DFT results

1. cubic HfCuRhIn [F$\bar{4}$3m]: HSE E$_{form}$ -0.57 eV atom⁻¹
2. orthorhombic InAlPAs [Pmm2], [001] axis strained uniaxially by +1.5%: GFN1-xTB (tight binding) (remark: without LO-TO splitting) highest-frequency Γ mode without LO–TO splitting 393 1/cm
3. cubic Zn$_{2}$Si [Fm$\bar{3}$m], biaxially strained by +1% in the (001) plane: r²SCAN (remark: without LO-TO splitting) highest-frequency Γ mode without LO–TO splitting 239 1/cm
4. tetragonal AgGaGeSe$_{4}$ [I$\bar{4}$]: GGA-PBEsol cell volume per atom 24.4 A^3/atom